Simulation summary

DD-PBE0 on HSE06 geometries predicts that Sn on Hf's site next to interstitial Li in monoclinic HfO2 [P21/c] (charge 0, spin 1/2, about C1 symmetry, nucleus: Hf with 7 O at 2.03 to 2.27 Å, 3.94 Å from the atom with the most spin) (remark: this charge is never the stable one; the isotropic part lacks core polarization) has an isotropic ¹⁷⁷Hf hyperfine coupling a of 10.6 MHz and an axial ¹⁷⁷Hf hyperfine coupling b (A∥ = a + 2b) of 0.81 MHz.
r2SCAN on HSE06 geometries gives a defect pair of a F atom occupying an O lattice site and a F atom occupying an O lattice site in ordered Hf<sub>0.5</sub>Zr<sub>0.5</sub>O<sub>2</sub> [No. 7] (polar orthorhombic phase, Hf and Zr in alternate (001) planes, charge +1, spin 1/2, on the O site with 1 Hf and 2 Zr at a mean 2.11 Å and the O site with 2 Hf and 1 Zr at a mean 2.11 Å, about C1 symmetry, nucleus: Hf with 7 O at 2.06 to 2.32 Å, 3.27 Å from the atom with the most spin) (remark: hardly checked against measurements for such a metal; this charge is never the stable one; the isotropic part lacks core polarization) an isotropic ¹⁷⁷Hf hyperfine coupling a of -15.2 MHz and an axial ¹⁷⁷Hf hyperfine coupling b (A∥ = a + 2b) of 1.46 MHz.
DD-PBE0 on HSE06 geometries gives N on O's site next to Si on Hf's site in HfSiO4 [I41/amd] (charge -2, spin 1/2, about C1 symmetry, nucleus: Hf with 7 O at 2.12 to 2.29 Å and 1 N at 2.15 Å, 3.05 Å from the atom with the most spin) (remark: the isotropic part lacks core polarization) an isotropic ¹⁷⁷Hf hyperfine coupling a of 7.81 MHz and an axial ¹⁷⁷Hf hyperfine coupling b (A∥ = a + 2b) of -0.24 MHz.
r2SCAN on HSE06 geometries predicts that a defect pair of a Hf atom occupying a Si lattice site and a Mg atom occupying a Si lattice site in low quartz (silica) (charge -1, spin 1/2, about C1 symmetry, nucleus: Hf with 5 O at 1.92 to 2.39 Å, part of the defect, 2.01 Å from the atom with the most spin) (remark: HSE06, which gave the structure, may spread the hole too far; the isotropic part lacks core polarization) has an isotropic ¹⁷⁷Hf hyperfine coupling a of -16.7 MHz and an axial ¹⁷⁷Hf hyperfine coupling b (A∥ = a + 2b) of 5.64 MHz.